Computed values

r²SCAN gives HgCdAgBSe4 (I-4, No. 82) (+2% uniaxial deformation along [100]) a theoretical direct gap Eg,dir of 0.258 eV.